r²SCAN+rVV10 gives the reaction Zr-O + H2 → Zr-H + H-O of one molecule with one Zr-O bond in amorphous ZrO2 (at one 2.07 Å bond picked for a low transition state, with the attacked Zr bonded to 6 O, and the leaving O to 3 Zr at angles of 126° and 129° to the bond, at the transition state) (remark: a learned potential made the glass; other bonds change too; the attacked bond doesn't fully break; a higher saddle may lie on the way) a Bader charge of the attacked Zr of 2.66 e, a Bader charge of the leaving O of -1.28 e, a Bader charge of the molecule's attacking H of -0.46 e and a Bader charge of the transferred H of 0.42 e.
r²SCAN+rVV10 predicts that the reaction Zr-O + H2O → Zr-OH + H-O of one molecule with one Zr-O bond in glassy ZrSiO4 (at one 2.02 Å bond picked for a low product, with the attacked Zr bonded to 6 O, and the leaving O to 3 Zr at angles of 92° and 159° to the bond, at the transition state) (remark: a learned potential made the glass; other bonds change too; the attacked bond doesn't fully break; a higher saddle may lie on the way) has a Bader charge of the attacked Zr of 2.72 e, a Bader charge of the leaving O of -1.34 e, a Bader charge of the molecule's O of -1.28 e and a Bader charge of the transferred H of 0.65 e.